DFT results

* Si vacancy near the SiO₂/Si₀.₇₅Ge₀.₂₅(110) interface (Si₀.₇₅Ge₀.₂₅ strained to Si), at a depth of 8.7 Å in the Si₀.₇₅Ge₀.₂₅ from interface 1, with 3 Ge + 1 Si as nearest neighbors: DFT-HSE06 (remark: one site in one model; this method missed its lab check) transition level above valence band of Si0.75Ge0.25 (0/-1) 0.59 eV, transition level below conduction band of Si0.75Ge0.25 (0/-1) 0.30 eV, transition level above valence band of amorphous SiO2 (0/-1) 4.42 eV, transition level below conduction band of amorphous SiO2 (0/-1) 3.05 eV, transition level above valence band of Si0.75Ge0.25 (-1/-2) 0.87 eV, transition level below conduction band of Si0.75Ge0.25 (-1/-2) 0.03 eV